| compound | case | method | remark | magnitude of the vacuum potential step across the slab [eV] | IE shift vs. bare film (from bulk Ev, avg. of both faces) [eV] |
|---|---|---|---|---|---|
| unsupported 8-cation-layer HfO2 (-101) slab cleaved from the monoclinic P21/c phase | with 1 HF taken up on each face per 35 Å² cell | HSE06 on r2SCAN+rVV10 geometries | not checked against measurements; sensitive to the arrangement of H | 0.00 | 0.72 |